Compound & Symmetry & System & Functional & Remark & Result \\
\hline
Hg$_4$SSe$_2$Te & P3m1 & on the lattice of Cd4SSe2Te & DFT (PBE) & - & average nearest-neighbor distance 2.667 Å; average Hg-site bond length (4 nearest neighbors) 2.706 Å \\
TiPtSi & Pnma & on the lattice of TiNiSi & DFT (PBEsol) & - & average nearest-neighbor distance 2.344 Å; average Pt-site bond length (12 nearest neighbors) 2.627 Å \\
Y2Cl3Br3 & Pm & on the lattice of La2Cl3Br3 & DFT (PBEsol) & - & average nearest-neighbor distance 2.914 Å; average Y-site bond length (9 nearest neighbors) 2.966 Å \\
Sn$_2$BiSb$_3$Te$_8$ & Cm & +1.5% biaxial strain in the (100) plane, other dimensions held & rev-vdW-DF2 & - & average nearest-neighbor distance 3.100 Å; shortest Te–X distance (X in the first shell) 3.014 Å; longest Te bond length in the first coordination shell 3.279 Å \\
WMoS3Se & P3m1 & -2.25% biaxial strain in the (0001) plane, other dimensions held & PBE+D3(BJ) & - & average nearest-neighbor distance 2.411 Å; shortest S–X distance (X in the first shell) 2.390 Å; longest S bond length in the first coordination shell 2.391 Å \\
CdTa$_2$O$_6$ & P4$_2$/mnm & on the lattice of MgTa2O6 & DFT (PBEsol) & - & average nearest-neighbor distance 1.964 Å; average Cd-site bond length (6 nearest neighbors) 2.186 Å \\
YScTi$_2$O$_6$ & P$\bar{3}$m1 & on the lattice of YScAl2O6 & DFT (PBE) & - & average nearest-neighbor distance 1.983 Å; average Ti-site bond length (5 nearest neighbors) 1.940 Å \\
NaNbO3 & R3c & - & DFT (PBEsol) & doubtful & average nearest-neighbor distance 1.983 Å; shortest Nb nearest-neighbor distance 1.876 Å \\
Hg$_2$TeS & R$\bar{3}$m & on the lattice of Pb2TeS & DFT (PBEsol) & - & average nearest-neighbor distance 3.038 Å; average Hg-site bond length (6 nearest neighbors) 3.087 Å \\
CdBrI & - & 2D form, -0.8% biaxial strain in its plane & DFT (PBEsol) & - & average nearest-neighbor distance 2.847 Å; height difference Δz between the highest and lowest atoms 3.287 Å; shortest I–X distance (X in the first shell) 2.942 Å; longest I bond length in the first coordination shell 2.942 Å \\
Fe2Ge3 & P-4c2 & on the lattice of Ru2Ge3 & DFT (r2SCAN) & - & average nearest-neighbor distance 2.424 Å; average distance from the Fe site to the atoms in its nearest-neighbour shell 2.521 Å \\
HfVS2Se2 & - & sheet & DFT (PBE) & - & average nearest-neighbor distance 2.479 Å; height difference Δz between the highest and lowest atoms 3.171 Å; a 3.514 Å; b-axis length 6.114 Å; average V-site bond length (6 nearest neighbors) 2.501 Å \\
Sr$_2$NCl & R$\bar{3}$m & -4.5% biaxial strain in the (0001) plane, other dimensions held & DFT (PBE) & - & average nearest-neighbor distance 2.685 Å; shortest N–X distance (X in the first shell) 2.555 Å; longest N bond length in the first coordination shell 2.555 Å \\
ZnCoTe$_2$ & Pmmm & on the lattice of ZnMnTe2 & DFT (PBEsol) & - & average nearest-neighbor distance 2.818 Å; average Co-site bond length (6 nearest neighbors) 2.827 Å \\
Ti$_4$SSe$_7$ & P3m1 & on the lattice of Mo4SSe7 & r²SCAN+D3(BJ) & - & average nearest-neighbor distance 2.496 Å; average Ti-site bond length (6 nearest neighbors) 2.503 Å \\
Si$_8$Ge$_7$C & F$\bar{4}$3m & +2% biaxial strain in the (001) plane, other dimensions held & DFT (PBEsol) & - & average nearest-neighbor distance 2.290 Å; shortest Ge–X distance (X in the first shell) 2.374 Å; longest Ge bond length in the first coordination shell 2.479 Å \\